Computed values

r2SCAN+U+rVV10 shifted to the HSE06 gap predicts that MnCl3 (manganese trichloride) (space group P-1) has a calculated absorption onset energy minus bandgap of 0.04 eV, an energy at which direct absorption first reaches 10 per micrometre of 2.73 eV, a linear absorption coefficient (direct transitions, 589 nm) of 0.00 per μm and a η_max of an ideal 0.5 μm thick solar cell (direct transitions only) of 14.7 %.
r2SCAN+rVV10 shifted to the HSE06 gap predicts that LiTl2AgSe4 (space group I-4) has a calculated absorption onset energy minus bandgap of 0.02 eV, an energy at which direct absorption first reaches 10 per micrometre of 1.81 eV, a linear absorption coefficient (direct transitions, 589 nm) of 18 per μm and a η_max of an ideal 0.5 μm thick solar cell (direct transitions only) of 27.2 %.
r2SCAN shifted to the HSE06 gap predicts that LaBeThN3 (space group P21/m) has a calculated absorption onset energy minus bandgap of 0.66 eV, an energy at which direct absorption first reaches 10 per micrometre of 3.17 eV, a linear absorption coefficient (direct transitions, 589 nm) of 2.5 per μm and a η_max of an ideal 0.5 μm thick solar cell (direct transitions only) of 16.3 %.
r2SCAN shifted to the HSE06 gap predicts that DyHoTm2N4 (space group P2/m) (remark: 4f levels left out) has a calculated absorption onset energy minus bandgap of 0.38 eV, an energy at which direct absorption first reaches 10 per micrometre of 1.46 eV, a linear absorption coefficient (direct transitions, 589 nm) of 20 per μm and a η_max of an ideal 0.5 μm thick solar cell (direct transitions only) of 20.8 %.
r2SCAN shifted to the HSE06 gap gives PbCuScSeS2 (space group Cmcm) a calculated absorption onset energy minus bandgap of 0.64 eV, an energy at which direct absorption first reaches 10 per micrometre of 2.77 eV, a linear absorption coefficient (direct transitions, 589 nm) of 0.80 per μm and a η_max of an ideal 0.5 μm thick solar cell (direct transitions only) of 12.7 %.
r2SCAN+rVV10 shifted to the HSE06 gap predicts that In2GeTe6 (space group C2/c) has a calculated absorption onset energy minus bandgap of 0.17 eV, an energy at which direct absorption first reaches 10 per micrometre of 1.70 eV, a linear absorption coefficient (direct transitions, 589 nm) of 28 per μm and a η_max of an ideal 0.5 μm thick solar cell (direct transitions only) of 28.1 %.
r2SCAN+rVV10 shifted to the HSE06 gap gives K2CaCdBi2 (space group Ibam) a calculated absorption onset energy minus bandgap of 0.12 eV, an energy at which direct absorption first reaches 10 per micrometre of 1.87 eV, a linear absorption coefficient (direct transitions, 589 nm) of 29 per μm and a η_max of an ideal 0.5 μm thick solar cell (direct transitions only) of 27.8 %.
r2SCAN shifted to the HSE06 gap predicts that HoWB4 (space group Pbam) (remark: 4f levels left out) has a calculated absorption onset energy minus bandgap of 0.19 eV, an energy at which direct absorption first reaches 10 per micrometre of 0.95 eV, a linear absorption coefficient (direct transitions, 589 nm) of 56 per μm and a η_max of an ideal 0.5 μm thick solar cell (direct transitions only) of 9.0 %.
r2SCAN+rVV10 shifted to the HSE06 gap predicts that TlBaSeBr (space group R-3m) has a calculated absorption onset energy minus bandgap of 0.17 eV, an energy at which direct absorption first reaches 10 per micrometre of 2.92 eV, a linear absorption coefficient (direct transitions, 589 nm) of 0.00 per μm and a η_max of an ideal 0.5 μm thick solar cell (direct transitions only) of 8.3 %.
r2SCAN+rVV10 shifted to the HSE06 gap gives K2CeHgS4 (space group P2/m) a calculated absorption onset energy minus bandgap of 0.35 eV, an energy at which direct absorption first reaches 10 per micrometre of 2.04 eV, a linear absorption coefficient (direct transitions, 589 nm) of 11 per μm and a η_max of an ideal 0.5 μm thick solar cell (direct transitions only) of 20.7 %.
r2SCAN shifted to the HSE06 gap gives AuNb(PO4)2 (space group C2/m) a calculated absorption onset energy minus bandgap of 0.14 eV, an energy at which direct absorption first reaches 10 per micrometre of 3.36 eV, a linear absorption coefficient (direct transitions, 589 nm) of 0.00 per μm and a η_max of an ideal 0.5 μm thick solar cell (direct transitions only) of 8.6 %.
r2SCAN shifted to the HSE06 gap predicts that Rb2K3OsO6 (space group C2/m) has a calculated absorption onset energy minus bandgap of 0.04 eV, an energy at which direct absorption first reaches 10 per micrometre of 1.48 eV, a linear absorption coefficient (direct transitions, 589 nm) of 0.00 per μm and a η_max of an ideal 0.5 μm thick solar cell (direct transitions only) of 16.8 %.
r2SCAN+rVV10 shifted to the HSE06 gap gives K4ThSe4 (space group C2/m) a calculated absorption onset energy minus bandgap of 0.16 eV, an energy at which direct absorption first reaches 10 per micrometre of 3.48 eV, a linear absorption coefficient (direct transitions, 589 nm) of 0.00 per μm and a η_max of an ideal 0.5 μm thick solar cell (direct transitions only) of 6.5 %.
r2SCAN+rVV10 shifted to the HSE06 gap gives Na2SrPuBr8 (space group P2/m) a calculated absorption onset energy minus bandgap of 0.06 eV, an energy at which direct absorption first reaches 10 per micrometre of 3.84 eV, a linear absorption coefficient (direct transitions, 589 nm) of 3.8 per μm and a η_max of an ideal 0.5 μm thick solar cell (direct transitions only) of 26.2 %.
r2SCAN shifted to the HSE06 gap gives Na2CeMnS4 (space group Imma) a calculated absorption onset energy minus bandgap of 0.11 eV, an energy at which direct absorption first reaches 10 per micrometre of 1.84 eV, a linear absorption coefficient (direct transitions, 589 nm) of 20 per μm and a η_max of an ideal 0.5 μm thick solar cell (direct transitions only) of 29.3 %.
r2SCAN shifted to the HSE06 gap predicts that BaZr4N6 (space group Cmcm) has a calculated absorption onset energy minus bandgap of 0.10 eV, an energy at which direct absorption first reaches 10 per micrometre of 2.36 eV, a linear absorption coefficient (direct transitions, 589 nm) of 2.5 per μm and a η_max of an ideal 0.5 μm thick solar cell (direct transitions only) of 28.0 %.
r2SCAN+U+rVV10 shifted to the HSE06 gap gives FeRhI6 (space group P-31m) a calculated absorption onset energy minus bandgap of 0.18 eV, an energy at which direct absorption first reaches 10 per micrometre of 1.85 eV, a linear absorption coefficient (direct transitions, 589 nm) of 27 per μm and a η_max of an ideal 0.5 μm thick solar cell (direct transitions only) of 24.8 %.
r2SCAN shifted to the HSE06 gap predicts that BaMnPF (space group P4/nmm) has a calculated absorption onset energy minus bandgap of 0.00 eV, an energy at which direct absorption first reaches 10 per micrometre of 2.54 eV, a linear absorption coefficient (direct transitions, 589 nm) of 6.6 per μm and a η_max of an ideal 0.5 μm thick solar cell (direct transitions only) of 24.3 %.
r2SCAN shifted to the HSE06 gap predicts that Hf2Pt2InBi (space group I-42d) has a calculated absorption onset energy minus bandgap of 0.45 eV, an energy at which direct absorption first reaches 10 per micrometre of 1.60 eV, a linear absorption coefficient (direct transitions, 589 nm) of 24 per μm and a η_max of an ideal 0.5 μm thick solar cell (direct transitions only) of 20.2 %.
r2SCAN+rVV10 shifted to the HSE06 gap gives Sr4PbTe5 (space group I4/mmm) a calculated absorption onset energy minus bandgap of 0.00 eV, an energy at which direct absorption first reaches 10 per micrometre of 2.19 eV, a linear absorption coefficient (direct transitions, 589 nm) of 4.5 per μm and a η_max of an ideal 0.5 μm thick solar cell (direct transitions only) of 24.8 %.
r2SCAN+rVV10 shifted to the HSE06 gap gives Sn2SiS4 (space group P21/c) a calculated absorption onset energy minus bandgap of 0.22 eV, an energy at which direct absorption first reaches 10 per micrometre of 3.02 eV, a linear absorption coefficient (direct transitions, 589 nm) of 0.00 per μm and a η_max of an ideal 0.5 μm thick solar cell (direct transitions only) of 7.6 %.
r2SCAN+rVV10 shifted to the HSE06 gap gives Cs2La2CeS6 (space group C2/m) a calculated absorption onset energy minus bandgap of 0.15 eV, an energy at which direct absorption first reaches 10 per micrometre of 2.91 eV, a linear absorption coefficient (direct transitions, 589 nm) of 0.00 per μm and a η_max of an ideal 0.5 μm thick solar cell (direct transitions only) of 8.5 %.
r2SCAN shifted to the HSE06 gap gives Ca2YbRuO6 (space group P21/c) a calculated absorption onset energy minus bandgap of 0.26 eV, an energy at which direct absorption first reaches 10 per micrometre of 3.48 eV, a linear absorption coefficient (direct transitions, 589 nm) of 0.00 per μm and a η_max of an ideal 0.5 μm thick solar cell (direct transitions only) of 7.7 %.
r2SCAN shifted to the HSE06 gap gives Li3TbSc2Se6 (space group C2/m) (remark: 4f levels left out) a calculated absorption onset energy minus bandgap of 0.88 eV, an energy at which direct absorption first reaches 10 per micrometre of 3.15 eV, a linear absorption coefficient (direct transitions, 589 nm) of 0.00 per μm and a η_max of an ideal 0.5 μm thick solar cell (direct transitions only) of 3.1 %.
r2SCAN shifted to the HSE06 gap predicts that Cu2SiSe3 (space group Cc) has a calculated absorption onset energy minus bandgap of 0.08 eV, an energy at which direct absorption first reaches 10 per micrometre of 2.02 eV, a linear absorption coefficient (direct transitions, 589 nm) of 12 per μm and a η_max of an ideal 0.5 μm thick solar cell (direct transitions only) of 30.5 %.
r2SCAN+rVV10 shifted to the HSE06 gap gives Sr8Sb5I (space group I-4) a calculated absorption onset energy minus bandgap of 0.14 eV, an energy at which direct absorption first reaches 10 per micrometre of 2.19 eV, a linear absorption coefficient (direct transitions, 589 nm) of 5.7 per μm and a η_max of an ideal 0.5 μm thick solar cell (direct transitions only) of 22.5 %.
r2SCAN+rVV10 shifted to the HSE06 gap predicts that Rb2PmPuTe4 (space group P2/m) (remark: 4f levels left out) has a calculated absorption onset energy minus bandgap of 0.19 eV, an energy at which direct absorption first reaches 10 per micrometre of 2.77 eV, a linear absorption coefficient (direct transitions, 589 nm) of 1.0 per μm and a η_max of an ideal 0.5 μm thick solar cell (direct transitions only) of 18.9 %.
r2SCAN+U+rVV10 shifted to the HSE06 gap predicts that CrI2Br (space group C2/m) has a calculated absorption onset energy minus bandgap of 0.41 eV, an energy at which direct absorption first reaches 10 per micrometre of 2.44 eV, a linear absorption coefficient (direct transitions, 589 nm) of 0.29 per μm and a η_max of an ideal 0.5 μm thick solar cell (direct transitions only) of 15.5 %.
r2SCAN+rVV10 shifted to the HSE06 gap gives PuCl4F (space group I4/m) a calculated absorption onset energy minus bandgap of 0.17 eV, an energy at which direct absorption first reaches 10 per micrometre of 2.60 eV, a linear absorption coefficient (direct transitions, 589 nm) of 0.00 per μm and a η_max of an ideal 0.5 μm thick solar cell (direct transitions only) of 15.7 %.
r2SCAN shifted to the HSE06 gap predicts that Ra2OsO5(OH) (space group Cm) has a calculated absorption onset energy minus bandgap of 0.02 eV, an energy at which direct absorption first reaches 10 per micrometre of 2.30 eV, a linear absorption coefficient (direct transitions, 589 nm) of 3.9 per μm and a η_max of an ideal 0.5 μm thick solar cell (direct transitions only) of 24.7 %.
r2SCAN+rVV10 shifted to the HSE06 gap gives RbTlSnBr4 (space group I4mm) a calculated absorption onset energy minus bandgap of 0.01 eV, an energy at which direct absorption first reaches 10 per micrometre of 2.19 eV, a linear absorption coefficient (direct transitions, 589 nm) of 9.8 per μm and a η_max of an ideal 0.5 μm thick solar cell (direct transitions only) of 31.8 %.
r2SCAN shifted to the HSE06 gap gives AgPtScO4 (space group Imma) a calculated absorption onset energy minus bandgap of 0.30 eV, an energy at which direct absorption first reaches 10 per micrometre of 3.22 eV, a linear absorption coefficient (direct transitions, 589 nm) of 0.00 per μm and a η_max of an ideal 0.5 μm thick solar cell (direct transitions only) of 8.9 %.